Computed values

## ordered LaMg0.5Cd0.5 (space group P4/mmm, no. 123)
DFT-PBEsol results
DOS near E_F (about ±0.2 eV): 1.096 states/eV per atom
mean carrier speed at the Fermi energy: 2.920 10⁵ m/s
Hill shear modulus: 19.34 GPa
aggregate Young's modulus Y (VRH): 50.39 GPa
elastic stiffness coefficient c11: 52.83 GPa
elastic stiffness coefficient c12: 38.96 GPa

## Ru5Pt (space group P-6m2, no. 187)
DFT-HSE06 results
DOS near E_F (about ±0.2 eV): 0.733 states/eV per atom

## RhSb (space group P6_3/mmc, no. 194)
BEEF-vdW results
DOS near E_F (about ±0.2 eV): 0.532 states/eV per atom
mean carrier speed at the Fermi energy: 6.727 10⁵ m/s

## Ta2Nb7 (space group C2/m), -1% biaxial strain in the (100) plane
DFT-r2SCAN results
DOS near E_F (about ±0.2 eV): 1.390 states/eV per atom
E(ε) − E(0): 2.020 meV atom⁻¹
average in-plane normal stress (+ tensile, − compressive): -1.597 GPa

## PtTa2S3Se3 (space group P3m1, no. 156)
r²SCAN+rVV10 results
DOS near E_F (about ±0.2 eV): 0.429 states/eV per atom

## HfNb3N4 (space group Pmm2, no. 25)
MS0 results
DOS near E_F (about ±0.2 eV): 0.362 states/eV per atom

## VSn2S3Se3 (space group R3), -1.2% biaxial strain in the (0001) plane
optB86b-vdW results
DOS near E_F (about ±0.2 eV): 0.326 states/eV per atom

## Ga3AlAsSb3 (space group P3m1), -2% uniaxial strain along [11-20]
DFT-r2SCAN results
DOS near E_F (about ±0.2 eV): 0.023 states/eV per atom
E(ε) − E(0): 3.223 meV atom⁻¹
uniaxial stress (tension positive): -1.922 GPa

## Ba (space group Im-3m, no. 229), -1.5% (001) biaxial strain
DFT-PBEsol results
DOS near E_F (about ±0.2 eV): 1.286 states/eV per atom
mean carrier speed at the Fermi energy: 3.807 10⁵ m/s
Drude plasma energy ħω_p averaged over directions: 3.050 eV
bare in-plane plasma frequency ω_p,ab: 3.027 eV
intraband plasma frequency ω_p (E ∥ c): 3.095 eV
product of resistivity and electron mean free path, averaged over directions: 22.60 10⁻¹⁶ Ω m²

## Ti4TaV3Mn2 (space group Amm2, no. 38), uniaxially strained by +2% along [100]
BEEF-vdW results
DOS near E_F (about ±0.2 eV): 1.552 states/eV per atom
E(ε) − E(0): 2.646 meV atom⁻¹
uniaxial stress (tension positive): 3.016 GPa

## Ti2Os (space group P-3m1)
DFT (LDA) results
DOS near E_F (about ±0.2 eV): 1.292 states/eV per atom
max. atomic spin moment m_s: 0.000 Bohr magnetons
DOS spin polarization near E_F: 0.06 %

## Zr3C2 (space group P-3m1), +0.75% biaxial strain in the (11-20) plane
DFT-r2SCAN results
DOS near E_F (about ±0.2 eV): 0.502 states/eV per atom
E(ε) − E(0): 1.657 meV atom⁻¹
average in-plane normal stress (+ tensile, − compressive): 2.232 GPa